With ωB97M-V/SMD//B3LYP-D4, we obtain for peroxyacetic acid/HF oxidation of the Ge-Ge bond in GeH(GeH₃)(OH)-GeH₃, a cluster model of germanium, in water (3 further explicit waters, etchant at 1 mol/L, its parts already together, multistep oxidation) (remark: this method missed its lab check; B3LYP-D4 and ωB97M-V disagree, so the saddle may be misplaced; probably too high, as this functional overestimates saddles with a long O-O bond; ωB97M-V's barriers for Ge and SiGe are far above those from measured etch rates) a gas-phase electronic part of the Gibbs energy barrier at 25 °C of 82.9 kJ/mol, a continuum solvation part of the Gibbs energy barrier at 25 °C of -23.9 kJ/mol, a zero-point part of the Gibbs energy barrier at 25 °C of -0.5 kJ/mol, a thermal enthalpy part of the Gibbs energy barrier at 25 °C of 4.7 kJ/mol and an entropic (-TΔS) part of the Gibbs energy barrier at 25 °C of 46.9 kJ/mol. With RPBE on r2SCAN geometries, we obtain for Sn diffusion via vacancies in cubic NiAl (Pm3̄m) (starting from Sn on Ni's site and a vacancy of Ni, whose lowest pair has Sn moved to Al's site) (remark: the same calculation in r2SCAN missed its lab check; an upper bound) an activation energy of diffusion at a fixed vacancy concentration of 1.74 eV. Calculations on an ordered monolayer of the phosphonic acid C11H25O4P (R-PO(OH)2 → RPO3H* + ½ H2, R = 11-hydroxyundecyl) on pristine (111) facet of Pt (3.75 molecules per nm², 1 per cell) with rev-vdW-DF2 yield a number of gauche bonds in the tails of 0 per cell, a mean number of bonds to the surface of 2 per molecule and a mean bond length from the molecule's O to the surface's Pt of 2.17 Å. With harmonic transition-state theory on optB88-vdW//rev-vdW-DF2, we obtain for the reaction Al(N(CH3)2)(Cp)* → Al(N(CH3)2)* + (Cp)* on Al/Cu-terminated η2-CuAl(001) (axes b < c < a) (remark: the same calculation in rev-vdW-DF2 missed its lab check on barriers) a log10 of the forward rate constant in s⁻¹ (200 °C) of 6.7, a log10 of the forward rate constant in s⁻¹ (300 °C) of 7.7, a log10 of the forward rate constant in s⁻¹ (400 °C) of 8.4 and a log10 of the backward rate constant in s⁻¹ (300 °C, per site at unit coverages) of 6.5. Calculations on the reaction IrCp(CO)2* + O* → Ir(CO)2* + cyclo[CH(O)CHCHCHCH]* on Ir(211) precovered with 7.7 O per nm² (1.82 nm² cell) with optB88-vdW//rev-vdW-DF2 (remark: the same calculation in rev-vdW-DF2 missed its lab check on clean surfaces' barriers; a lower path, on which other bonds change too, may exist; only an estimate, as no saddle converged; the clean surface's cell may differ in width; the clean surface's value is doubtful) yield an energy of the transition state less that on the clean surface, both relative to the gas of 3.94 eV. Calculations on monoclinic Hf₀.₅Zr₀.₅O₂, space group P21/c, with Sr on 6.25% and Nb on 12.5% of cation sites (stress-free, one quasi-random Hf13Zr13Nb4Sr2O64 cell) with r2SCAN+rVV10 yield a density of 7.555 g/cm³ and an effective polar phonon frequency of 332 cm-1. Calculations on Mg on Ga's site next to Zn on Ga's site in β-Ga2O3 (C2/m) (charge -1, spin 1/2, on the Ga site with 4 O at a mean 1.84 Å and the Ga site with 6 O at a mean 2.00 Å, about C1 symmetry, nucleus: Ga with 6 O at 1.94 to 2.10 Å, 3.4 Å from the atom with the most spin) with PBEsol on HSE06 geometries (remark: the isotropic part lacks core polarization) yield an isotropic ⁶⁹Ga hyperfine coupling a of -14.7 MHz and an axial ⁶⁹Ga hyperfine coupling b (A∥ = a + 2b) of 0.33 MHz. With r2SCAN on HSE06 geometries, we obtain for a La–Mg defect pair (La_Al–Mg_Al) in alpha-Al₂O₃ (R3̄c) (charge 0, spin 1/2, about C1 symmetry, nucleus: O with 2 Al at 1.87 to 1.92 Å, 1 Mg at 2.00 Å, 1 O at 2.12 Å and 1 La at 2.18 Å, 2.12 Å from the atom with the most spin) (remark: in a test radical the isotropic part was over 25% off the all-electron value) an isotropic ¹⁷O hyperfine coupling a of -86.2 MHz and an axial ¹⁷O hyperfine coupling b (A∥ = a + 2b) of -65.5 MHz. With r²SCAN, we obtain for an O atom (bonded to 2 Ga and 1 Zn; 3.40 Å from the defect) at an O vacancy holding one H (charge +1; as H on metal; the missing O was bonded to 2 Ga and 1 Zn; nearest metals Ga at 1.7 Å, Zn at 1.8 Å, Ga at 3.0 Å, Zn at 3.3 Å and Ga at 3.5 Å) in Ga-Zn-O in the amorphous phase (Ga:Zn at. ratio 2:1) (remark: not checked against measurements; a learned potential made the glass; without the cell's charged background, about 0.2 eV higher per unit of positive charge; with the core hole its sign may differ) an initial-state O 1s binding-energy shift (relative to its element's mean in the defect-free film) of -0.04 eV and an initial-state O 1s binding-energy shift (relative to the same atom without the defect) of -0.14 eV. Calculations on the reaction N-H* + SiH(NMe2)3 → N-SiH(NMe2)2* + HNMe2 (first ligand exchange) on α-cristobalite SiO₂(101) slab with 4.9 surface NH₂ sites per nm² (1.63 nm² cell) with HSE06-D3(BJ)//r2SCAN+rVV10 (remark: not checked against measurements; the surface is metastable, as it has a lower form) yield an adsorption energy before reaction (negative if bound) of -0.89 eV, a reaction energy (from the separated reactants to the separated products) of -0.46 eV, a reaction energy (from the separated reactants to the separated products, at the best site found) of -0.60 eV, a reaction energy (from the separated reactants to the adsorbed products, before desorption) of -0.93 eV and a desorption energy of the gaseous product of 0.48 eV. Calculations on a V_Si–H complex near the interface of Si₄O₅N₂ on Si(001) (3.4 Å into the Si from interface 1) with HSE (remark: one site in one model) yield a net spin moment (charge state -2) of 1 μB, a length of the H atom's shortest bond, to Si (charge state -2) of 1.497 Å, an intrinsic atomic orbital (IAO) charge of the H atom (charge state -2) of -0.07 e and a largest Hirshfeld spin of one atom, on Si (charge state -2) of 0.25 μB. With PBE0-D3(BJ)//ωB97X-D3(BJ), we obtain for the reactant complex of the gas-phase reaction Ru(cyclo[CHCHCHCHN])(EtCp) + C6H5OH → Ru(OC6H5)(cyclo[CHCHCHCHN]) + EtCpH (singlet; second reactant: a molecular model of a phenolic hydroxyl; surface modeled: an oxidised carbon mask, or a resist; EtCpH: 1-ethylcyclopentadiene) (remark: not checked against measurements) an enthalpy at 298 K relative to the separated reactants of -53.4 kJ/mol. With RPBE on rescaled rev-vdW-DF2 geometries, we obtain for Zr in place of one Ta atom 3.7 Å below the N-terminated ε-TaN(10-11) surface (remark: the same calculation in rev-vdW-DF2 missed its lab check on pure metals) a substitution energy (Zr taken from solid Zr, Ta returned to solid Ta) of -1.08 eV. Calculations on atomic sulfur occupying a subsurface interstice of silicon/titanium-terminated TiSi(210) (axes b < c < a, 1.0 S atoms/nm², most stable site 2.15 to 4.3 Å deep) with rev-vdW-DF2 (remark: metastable, as a structure with a displaced host atom lies over 1 eV lower) yield a largest displacement of a host atom of 0.43 Å and a strain energy of the host lattice of 1.50 eV. With r²SCAN, we obtain for an O atom (bonded to 2 In, 1 Ga and 1 Zn; 3.84 Å from the defect) at an O vacancy holding one H (charge -1; as H on metal; the missing O was bonded to 1 In and 3 Zn; nearest metals Zn at 1.7 Å, Zn at 1.9 Å, In at 2.0 Å, Zn at 2.1 Å and Zn at 3.3 Å) in a-In–Ga–Zn–O with cation ratio In:Ga:Zn = 3:1:2 (remark: not checked against measurements; a learned potential made the glass; it may ionize in a larger cell; metals trap two of the electrons, and in HSE06 such forms are almost never as stable as charge +1; without the cell's charged background, about 0.2 eV higher per unit of positive charge; with the core hole its sign may differ) an initial-state O 1s binding-energy shift (relative to its element's mean in the defect-free film) of 0.04 eV and an initial-state O 1s binding-energy shift (relative to the same atom without the defect) of -0.02 eV. With HSE, we obtain for a Hf atom (bonded to 5 O at 1.97 to 2.16 Å; 2.1 Å from the defect's centre; 3.2 Å into the amorphous HfO2 from the SiO2/HfO2 interface nearest the channel's upper face) at an O vacancy (charge 0; 2.9 Å into the amorphous HfO2 from the SiO2/HfO2 interface nearest the channel's upper face) in a stack of HfO₂/SiO₂ (IL)/Si(110) (remark: one small model of the interface) an intrinsic-atomic-orbital (IAO) charge of Hf (ground state) of 1.30 e. With HSE06 (relaxed in HSE06) + transition-state theory with r2SCAN prefactors, we obtain for missing oxygen atom in amorphous In-Al oxide with an In-to-Al atomic ratio of 2:1 (mean over sites) (remark: a learned potential made the glass; not checked against measurements; leaves out hops that are too fast for the theory, which lowers the mean) a log10 of the lowest-barrier hop's rate per second (charge +2, the vacancy moves, at 400 °C) of 8.7. With HISS, we obtain for a S–O defect pair (S_Si–Oᵢ) in Si (net spin 0 μB at charge +2 and 1 μB at charge +1) (remark: this method missed its lab check) a transition level above valence band (+2/+1) of 0.62 eV and a transition level below conduction band (+2/+1) of 0.80 eV. Calculations on a S–vacancy defect pair (S_O–V_O) in monoclinic HfO₂ (on the O site with 3 Hf neighbours at a mean 2.08 Å and the O site with 3 Hf neighbours at a mean 2.08 Å, net spin 1 μB at charge +1 and 0 μB at charge 0, in a metastable form at charge 0) with HISS (remark: such barriers missed their lab check, and real ones can be far lower) yield a classical capture barrier from the configuration-coordinate curves (electron capture at charge +1) of 0.09 eV and a Marcus capture barrier (electron capture at charge +1) of 0.06 eV. Calculations on the etch step (*N)2(*NH)Si(CF3) + HCl(g) → (*N)2(*NH)SiCl + CHF3(g) (HCl replacing CF3) on β-phase Si₃N₄ (0001) surface functionalized with NH₂ at 6.0 groups/nm² and NH at 6.0 groups/nm² (1.50 nm² cell) with HSE06-D3(BJ)//r2SCAN+rVV10 (remark: not checked against measurements; a proton is already shared or passed in the adsorbed state) yield an adsorption energy before reaction (negative if bound) of -1.10 eV. With CCSD(T)//ωB97X-D3(BJ), we obtain for the gas-phase dissociative electron attachment e⁻ + Mg(NHMe)(NEtMe) → Mg(NHMe)⁻ + NEtMe (remark: not checked against measurements) a thermochemical threshold energy at 0 K of 1.94 eV. Calculations on thermal ALD of HfSi on Si-terminated HfSi(210) (axes b < c < a) from HfCp2Cl2, then SiH4, then H2 (doses: 10 Pa for 2 s then 100 Pa for 10 s then 100 Pa for 10 s, with 5 s purges) with a mean-field microkinetic model on optB88-vdW//rev-vdW-DF2 (worse than guessing on published processes) (remark: this model missed its lab check; the model has no sink for the precursor's carbon, so any that stays limits growth; self-limited growth, off the film's composition, with solid SiC favoured) yield a net Hf growth per cycle (400 °C) of 0.25 atoms/nm² and a net Si growth per cycle (400 °C) of 0.47 atoms/nm². With r²SCAN, we obtain for Ga-site As (As_Ga) in cubic ordered Ga₀.₂₅Al₀.₇₅P (P4̄3m) (an ordered alloy) a Bader charge of the As atom (defect charge +2) of 0.29 e, a Bader charge of the As atom (defect charge +1) of 0.35 e and a Bader charge of the As atom (defect charge 0) of 0.38 e. Calculations on an O–vacancy defect pair (O_N–V_N) in GaN (net spin 0 μB at charge +2 and 1 μB at charge +1, in a metastable form at charge +2) with HSE (remark: the pair isn't bound at some charges; such energies were too low in their lab check) yield a vertical emission energy if radiative (electron capture at charge +2) of 0.06 eV, a vertical photoionization energy (electron release from charge +1) of 1.54 eV, a vertical emission energy if radiative (hole capture at charge +1) of 1.67 eV and a vertical photoionization energy (hole release from charge +2) of 3.15 eV.